| Compound | System | Functional | Remark | Result |
|---|---|---|---|---|
| hydroxylated (0001) surface of wurtzite ZnO with 5.6 bridging OH groups per nm² | surface Zn atom (bonded to 3 O, and to Br of the adsorbate; 1.4 Å below the adsorbate-free surface's top heavy atom; one of 2 alike) beside reacted HBr (split into Br (on Zn) and H (on O)), θ = 0.92 nm⁻² | r²SCAN+rVV10 | the slab has an unscreened polarization field; other products may be lower | length of the shortest zinc–oxygen bond 1.92 Å; max. Zn-O bond distance 1.95 Å; Zn(surface)-Br(adsorbate) bond distance 2.63 Å |
| bare amorphous InGaZnO4 | surface Zn atom (bonded to 3 O, and to O of the adsorbate; 1.6 Å below the adsorbate-free surface's top heavy atom) beside intact adsorbed acetic acid, coverage 0.86 per nm² | r²SCAN+rVV10 | one small patch, and a learned potential made the glass; at best metastable, as a reacted form is lower | length of the shortest zinc–oxygen bond 1.92 Å; max. Zn-O bond distance 2.00 Å; Zn(surface)-O(adsorbate) bond distance 1.99 Å |